Computed values

- rhombohedral CsGeBr₃ (R3m, no. 160): PBE-1/2 lowest vertical gap relative to Eg with the PBE-1/2 self-energy correction 0.00 eV